{"compound": "cluster of 3 Rh atoms on Si(100)-(2×1) whose dimers each bear one OH group and one H atom, with the OH groups confined to one side of the row", "system": "lowest form found, including any reaction with the surface", "method": "rev-vdW-DF2", "remark": "the same calculation in r2SCAN+rVV10 missed its lab check; may include a change of the surface itself; an atom lies within the surface; it reacts with the surface, and a lower structure may well be missing", "binding energy per atom against isolated adatoms (positive if bound) [eV]": 0.70, "energy per atom relative to the bulk metal [eV]": 0.20, "binding energy per atom against free atoms (positive if bound) [eV]": 5.91}